[rVV10] 2H-NbSe2 in P6_3/mmc, no. 194, +4.5% biaxial strain in the (0001) plane, other dimensions held (remark: without LO-TO splitting): highest phonon wavenumber at q = 0 (without LO–TO splitting) = 243 cm⁻¹
[r²SCAN] NaIrTe2 in P63/mmc, -0.75% biaxial strain in the (0001) plane (remark: without LO-TO splitting): highest phonon wavenumber at q = 0 (without LO–TO splitting) = 185 cm⁻¹